Computed values

Compound; Space group; Case; Functional; Remark; Work function [eV]; measured
AgTa2F12; P-1; free-standing 2D crystal, 2-layer; SOGGA; -; 8.49; -
Zn5Sc6Si; Cmmm; (010) surface, 7.0-Å-thick slab; HISS; -; 4.09; -
IrCo2NiGa4; R-3m; (11-20) surface, 6.2 Å film; GGA-PBEsol; -; 4.93; -
RhCa2; Fm-3m; (111) surface, 3.9-Å-thick slab; r²SCAN; -; 2.68; -
InNi2La2; P4/mbm; (100) surface, 11.3-Å-thick slab; r²SCAN; -; 2.58; -
TcAg2Br6; -; free-standing 2D crystal; MS-B86bl; -; 5.73; -
NiPt5Fe6; Immm; (001) surface, 5.6-Å-thick slab; r²SCAN; -; 4.96; -
Pt3Ag7; -; (110) film, about 9 Å thick ({111} on the underlying cubic axes), with Hg for the outermost Ag; HSE; -; 4.60; -
PdAg2O2; C2/m; (110) surface, 8.5-Å-thick slab; GGA-PBEsol; -; 5.68; -
tetragonal rutile vanadium dioxide; -; (101) surface, 7.2-Å-thick slab; r²SCAN; -; 5.13; VO2 (P21/c): work function = 4.81 eV
Al4Cu5Ni; Cm; (010) surface, 8.1-Å-thick slab; r²SCAN; -; 4.71; -
Al3Ni2CoZr3; -; film, in (10-10) orientation,, ca. 12 Å thick, in the ordered crystal's own setting, outermost Ni sites occupied by Pt; LDA; -; 4.13; -
Sc4NS; C2/m; (010) surface, 8.4-Å-thick slab; GGA-PBEsol; -; 3.08; -
In2Hf6N; P-3m1; (0001) surface, 10.2-Å-thick slab; HSE; -; 4.31; -
ordered In0.6Ga0.4Te; I4/mmm; (110) surface, 6.1-Å-thick slab; LDA; -; 4.75; -
CrLaOSe2; C2/m; (010) surface, 3.9-Å-thick slab; r²SCAN; -; 4.91; -
Fe3As; P63/mmc; (10-10) surface, 8.7-Å-thick slab; HSE03; doubtful; 4.58; -
Zn3Cu2Sc2; C2/m; (100) surface, 4.2-Å-thick slab; HSE; -; 3.32; -
IrMoTaTi; F-43m; (110) surface, 4.4-Å-thick slab; GGA-PBEsol; -; 4.46; -
PtAu3; R-3m; (11-20) surface, 5.7 Å film; GGA-PBEsol; -; 5.09; -
Mg3ZrAu2; Pmc21; (110) surface, 12.1 Å film; HISS; -; 4.04; -
GaSc4C2Sb; P-6m2; (11-20) surface, 8.3-Å-thick slab; GGA-PBEsol; -; 2.94; -
PdF4 (palladium tetrafluoride); -; free-standing 2D crystal; MGGAC; -; 10.01; -
In2Y3Sr; Pmc21; (110) surface, 9.3-Å-thick slab; BLYP; -; 2.41; -